DFT results

Compound & Space group & System & Method & Remark & Result \\
\hline
PuRu & Pm-3m & (110) surface, 11.7 Å film & WC & doubtful & density of states within about 0.2 eV of the Fermi level 2.693 states/eV per atom; spin polarisation near the Fermi level 74.80 %; largest spin moment on one atom 4.724 μB \\
V2MnPd8 & C2/m & (100) surface, 13.2 Å film & PBEsol & doubtful & surface energy 2.45 J/m² \\